First-principles data

Ag3Zn4Al2 [C2/m], Cu substituting for Ag (next to 2 Ag, 4 Al and 6 Zn), 1 in 12 by PET-MAD-S 1.6 (machine-learned potential) → ΔE_sub -0.09 eV
cadmium zinc sulfide Cd2Zn5S7 [R3m, no. 160], I on the S site (IS) (site 5 of 7), sublattice concentration 1/21 by r2SCAN+D4 → ΔE_sub 2.65 eV